Simulation summary

Compound; Symmetry; Case; Functional; Remark; Computed band gap [eV]
ScCuOS; P4/nmm; (100) surface, 14.4 Å film; HISS; doubtful: the cells may differ in a second way, such as a distortion that only some of them made, so their differences needn't come from the stated change; 3.1
Mg2Ga (0001); P63/mmc, hexagonal; 14.4 Å film; HSE12; -; 0.0